First-principles data

[HSE06] α-quartz SiO2 (#154), vanadium dopant on a Si site, energetically preferred configuration in each charge state (remark: not checked against measurements): relaxation volume of the defect with charge 0 = 11.4 Å³
[PBEsol (partly with r2SCAN force constants) + T-matrix and Boltzmann transport] 4H-SiC, I dopant on a C site, 4H, hexagonal carbon site, +3 charge state, defect density 1e20 cm⁻³, electron-phonon scattering neglected, isotropic average (remark: the same calculation in r2SCAN missed its lab check on dopants that give free carriers; the defect's scattering is probably a little low; from a small supercell, whose images affect the defect strongly): κL reduction at 300 K = 70 %, defect contribution to the thermal resistivity at 300 K = 5.4 m K/kW